Experimentally, bulk MnNi3 (ordered fcc, Pm-3m) has a band gap of 0 eV (metallic, no gap). At the HSE06 level, a (0001) slab of MnNi$_{3}$ (R$\bar{3}$m) (d$_{slab}$ = 16.2 Å) shows a computed band gap of 0.0 eV.

At the PBEsol level, HfZrTi$_{6}$Mn$_{4}$ (I4/mmm) shows a computed band gap of 0.0 eV.

At the HSEsol+SOC level, a (110) slab of Ta$_{5}$Ru (P4/mmm) (d$_{slab}$ = 6.8 Å) shows a computed band gap of 0.0 eV.

At the HSE06 level, the (110) surface of RhPt2Al3 (P4/mmm) (6.2 Å film) shows a computed band gap of 0.0 eV.

At the HSE06 level, TaVB$_{3}$ (Cmcm) shows a computed band gap of 0.0 eV.

According to HSEsol, CoNi$_{2}$Si$_{3}$ (P2$_{1}$/m) has a computed band gap of 0.0 eV.

According to r2SCAN, BaNi2P2O8 (R-3) has a computed band gap of 2.7 eV.

At the HSE06 level, a (010) slab of Ba$_{2}$TiS$_{3}$Se (Immm) (d$_{slab}$ = 9.8 Å) shows a computed band gap of 1.3 eV.

At the HSE06 level, a (110) slab of Pd$_{5}$CuIn$_{4}$ (P4/mmm) (d$_{slab}$ = 4.5 Å) shows a computed band gap of 0.0 eV.

According to r²SCANh, Cd$_{2}$HgSTe$_{2}$ (I$\bar{4}$m2) has a computed band gap of 0.8 eV.

According to HSE06, Nb$_{2}$MoCo (Fm$\bar{3}$m) has a computed band gap of 0.0 eV.

At the HSE06 level, the (001) surface of AuCu3Al2 (I41/amd) (23.0 Å film) shows a computed band gap of 0.0 eV.

At the HSE12+SOC level, SrPt$_{3}$Ga$_{2}$ (P6/mmm) shows a computed band gap of 0.0 eV.

According to HSE06, the (110) surface of Nb4RhPt3 (P4/mmm) (9.9 Å film) has a computed band gap of 0.0 eV.

According to r²SCAN+rVV10, SiGe$_{2}$Sb$_{3}$Te$_{9}$ (Cm) has a computed band gap of 0.0 eV.

In experiments on Mg2Si (cubic, Fm-3m), the band gap is 0.77 eV. According to HISS, Mg2Si (Pnma) has a computed band gap of 0.0 eV.

At the PBEsol level, La2AsTe (P4/mmm) shows a computed band gap of 0.0 eV.

In experiments on bulk HgSe (F-43m), the band gap is 0.0 eV (zero-gap material). According to HSE06, the (001) surface of HgSe (Pmmn) (19.2 Å film) (remark: doubtful: the run may have ended in a false, metastable or unconverged electronic or spin state) has a computed band gap of 0.0 eV.

At the LDA level, the (11-20) surface of Al2BPAs2 (P3m1) (3.7 Å film) shows a computed band gap of 0.6 eV.

According to PBEsol+DMFT, Ca$_{2}$LaNi (P4mm) has a computed band gap of 0.0 eV.

According to BEEF-vdW, K$_{2}$TlVSe$_{4}$ (I$\bar{4}$2m) has a computed band gap of 1.2 eV.

According to HSE06, Sn$_{3}$SiSe$_{6}$O$_{2}$ (C222) (remark: doubtful) has a computed band gap of 0.4 eV.

According to r2SCAN, the (110) surface of VPd2Au2 (I4/mmm) (5.9 Å film) has a computed band gap of 0.0 eV.

In the lab, BaTiO3 (Pm-3m) shows a band gap of 3.41 eV (thermal gap from high-temperature equilibrium conductivity (above 600 C), conductivity minimum vs PO2). According to HISS, cubic BaTiO3 (Pm-3m) has a computed band gap of 4.0 eV.

At the WC level, RbKSr2Bi2 (P4mm) shows a computed band gap of 0.6 eV.

According to HSE03, Mg2C3 (C2/m) has a computed band gap of 2.2 eV.

According to HSEsol, Nb$_{6}$Si$_{3}$S$_{3}$TeSe$_{2}$ (P31m) has a computed band gap of 0.0 eV.

At the GAM level, La$_{8}$Ga$_{6}$AlTl (Fmm2) shows a computed band gap of 0.0 eV.

According to HSE06, a (10$\bar{1}$1) slab of AlB2-type ZrB$_{2}$ (d$_{slab}$ = 6.5 Å) has a computed band gap of 0.0 eV.

According to r2SCAN, a (100) slab of LaSnSe (P4/nmm) (d$_{slab}$ = 12.5 Å) has a computed band gap of 0.0 eV.

According to HISS, a (001) slab of FeNi$_{2}$ (Cmcm) (d$_{slab}$ = 3.5 Å) has a computed band gap of 0.0 eV.

According to HSE06, a (010) slab of SnSi$_{8}$C (Cm) (d$_{slab}$ = 3.7 Å) has a computed band gap of 1.3 eV.